DFT results

HSE06 run on IrSiTe [P2_1/c] finished: calculated bandgap energy = 1.63 eV
optB88-vdW run on Zn3S2Te(11-20) surface [P3m1], 4.0-Å-thick slab finished: calculated bandgap energy = 3.08 eV
PBEsol run on DyCuSi [P6_3/mmc] finished: calculated bandgap energy = 0.00 eV
HSE06 run on Ru2Ni3Pt5Pd2 [Imm2] finished: calculated bandgap energy = 0.00 eV
HSE12 run on Y3AuZn2(10-10) surface [P-3m1], 13.0-Å-thick slab finished: calculated bandgap energy = 0.00 eV
r²SCAN run on wurtzite aluminum phosphide(11-20) surface [P6_3mc], 3.9-Å-thick slab finished: calculated bandgap energy = 2.58 eV; vs measured: bulk AlP (F-43m): band gap 2.5 eV (0 K)
HSE03 run on zirconium silicon telluride (ZrSiTe) [P4/nmm], sheet, 2L finished: calculated bandgap energy = 0.00 eV
HSE06 run on MgTa4Rh5 [P4/mmm] finished: calculated bandgap energy = 0.00 eV
M05-2X run on Cu2ZnTiS4 [Pmn2_1] finished: calculated bandgap energy = 4.92 eV
HSE06 run on K2CaBr4 [C2/m], (100) surface, 18.3 Å film finished: calculated bandgap energy = 5.25 eV
HISS+SOC run on Rb2MgCl2I2(100) surface [I4/mmm], 10.2-Å-thick slab finished: calculated bandgap energy = 4.52 eV
mBEEF run on Mg6Sc6ZrTi2 [Fmmm] finished: calculated bandgap energy = 0.00 eV
GAM run on Rh3Pd(110) surface [P4/mmm], 5.7-Å-thick slab finished: calculated bandgap energy = 0.00 eV
HSE12s run on SrY4In5(101) surface [P4/mmm], 11.1-Å-thick slab finished: calculated bandgap energy = 0.00 eV
HSE06 run on RhCo3 [Pm-3m], (311) surface, 6.5 Å film finished: calculated bandgap energy = 0.00 eV
HSE06 run on Pd4Au5, (100) film, approx. thickness: 8 Å, orientation: {110} (parent cubic basis), substitution: Ag for outermost Au finished: calculated bandgap energy = 0.00 eV
r2SCAN+rVV10 run on RbKPtTe2 [Imm2] finished: calculated bandgap energy = 1.06 eV
HSE06 run on La2Pd2Cu [Immm] finished: calculated bandgap energy = 0.00 eV
QSGW run on Si2S3 [R-3] finished: calculated bandgap energy = 1.54 eV
vdW-DF-cx run on Ba3Be3AsP2H3 [R3] finished: calculated bandgap energy = 1.45 eV
HISS run on CeCu2Si2(100) surface [I4/mmm], 6.0-Å-thick slab finished: calculated bandgap energy = 0.00 eV; vs measured: bulk CeCu2Si2 (I4/mmm): band gap 0 eV (a metal, no gap)
rVV10 run on BaTeSe2(001) surface [C2/c], 10.8-Å-thick slab finished: calculated bandgap energy = 0.56 eV
HSE06 run on Ag2PO4 [Fddd] finished: calculated bandgap energy = 0.00 eV
PBEsol run on Al4N3P(11-20) surface [P3m1], 8.2-Å-thick slab finished: calculated bandgap energy = 0.95 eV
HSE06 run on In5PAs2Sb2(100) surface [Imm2], 6.6-Å-thick slab finished: calculated bandgap energy = 0.91 eV
PBEsol+DMFT run on Fe2Co3Ge [P-3m1], (10-10) surface, 13.8 Å film finished: calculated bandgap energy = 0.00 eV
HSE06 run on Ti6CoSe2 [P-62m] finished: calculated bandgap energy = 0.00 eV
PBEsol+D3 run on BaZn2Si2(100) surface [I4/mmm], 8.9-Å-thick slab finished: calculated bandgap energy = 0.00 eV
GAM run on Co2AlSi, (110) film, thickness ≈ 8 Å, indices referred to the ordered cell finished: calculated bandgap energy = 0.00 eV
r²SCAN run on TaPt [P4/mmm], (101) surface, 13.8 Å film finished: calculated bandgap energy = 0.00 eV; vs measured: bulk TaPt (phase not stated): band gap 0 eV (a metal, no gap)
PBEsol run on Sn2Ge3Te5 [Cm], (010) surface, 8.5 Å film finished: calculated bandgap energy = 0.46 eV
HSE06 run on MgLaSc2Pd4(11-20) surface [R-3m], 4.6-Å-thick slab finished: calculated bandgap energy = 0.00 eV